Calculated properties

C on Si's site near the interface of nitrided SiO2 on 4H-SiC(11-20), 2.3 Å into the 4H-SiC from interface 2, at a site bonded to 3 C + 1 N by hybrid DFT (HSE06) (remark: one site in one model; this method missed its lab check) -> isotropic C-13 hyperfine coupling of the atom with the most spin (charge state +1) 87.2 MHz